Calculated properties

crystal & system & functional & remark & Ru 3d5/2 binding energy shift relative to the substrate peak [eV] \\
\hline
pristine RuAl (110) facet & surface Ru atom (bonded to 6 Al and 4 Ru, and to S of the adsorbate; 0.1 Å above the adsorbate-free surface's top heavy atom) beside reacted MeSH (split into CH3S (on Ru) and H (on Ru)), adsorbate coverage of 1.00 per nm² & PBEsol ΔSCF on r2SCAN+rVV10 geometries & its lab check passed, but had no case like this; other products may be lower & 0.30 \\